Calculated properties

compound	symmetry	case	functional	result
Zn2TaN3	Cmc21	-	HSE06	enthalpy of formation -0.58 eV per atom
K3Bi2	C2/c	(021) surface	r2SCAN+rVV10	electron work function 2.90 eV